First-principles data

r²SCAN gives TiCo6Sn6 (P6/mmm) a nearest neighbours (Co–Sn) of 2.61 Å and a nearest neighbours (Ti–Sn) of 2.80 Å.